Computed values

SrAgAs (strontium silver arsenide) (space group P6₃/mmc), (112̄0) face, d_slab = 6.7 Å
functional: revPBE+D3(BJ)
remark: doubtful: it includes the strain energy of another functional's geometry
E_surf: 1.34 J/m²

VMoN2 (space group P-3m1), (10-10) surface, 7.3 Å film
functional: PET-OMat-S (machine-learned potential)
E_surf: 1.94 J/m²

wurtzite aluminum arsenide (space group P6₃mc), (101̄0) face, d_slab = 10.4 Å
functional: SevenNet-0+D3(BJ) (machine-learned potential)
E_surf: 0.77 J/m²

As1 Ga1 In2 Sb2 (space group Imm2), (010) face, d_slab = 6.6 Å
functional: PBEsol
E_surf: 0.53 J/m²

V₂NbTa₂C₅ (vanadium niobium tantalum carbide) (space group Immm), (010) face, d_slab = 8.8 Å
functional: PET-OMat-S (machine-learned potential)
E_surf: 1.08 J/m²

rutile VO2 (space group P42/mnm), (001) surface, 5.7 Å film
functional: RPBE
remark: doubtful: it includes the strain energy of another functional's geometry
E_surf: 0.67 J/m²

GeSc2Se2Te2 (space group Imm2), (100) surface, 8.4 Å film
functional: revTPSS
remark: doubtful: it includes the strain energy of another functional's geometry
E_surf: 0.27 J/m²

SrCd₂Sb₂ (strontium cadmium antimonide) (space group P3̄m1), (112̄0) face, d_slab = 4.7 Å
functional: r2SCAN
remark: doubtful: it includes the strain energy of another functional's geometry
E_surf: 0.49 J/m²